Calculated properties

With rev-vdW-DF2, we obtain for an isolated sheet of Mo1 Se3 Te1 W1 (remark: doubtful) an electron affinity of 4.14 eV.
With PBEsol, we obtain for a sheet of MoS2 an electron affinity of 4.18 eV.
With PBE, we obtain for an isolated sheet of Hf1 S4 Zr1 (uniaxial strain ε_xx = +1.2%, x ∥ shortest lattice vector) an electron affinity of 5.20 eV.
With PBEsol, we obtain for an isolated sheet of Pt1 Se4 Sn1 an electron affinity of 4.55 eV.
Calculations on an isolated sheet of Se2 Sn1 with HSE06 yield an electron affinity of 4.99 eV.
With LDA, we obtain for an isolated sheet of Ga2 Se1 Te1 (remark: doubtful) an electron affinity of 3.98 eV.
Calculations on a sheet of AlB3N2P2 (+3% biaxial strain in its plane) with PBEsol (remark: doubtful) yield an electron affinity of 3.74 eV.
Calculations on an isolated sheet of Se2 Zr1 with rSCAN yield an electron affinity of 5.20 eV.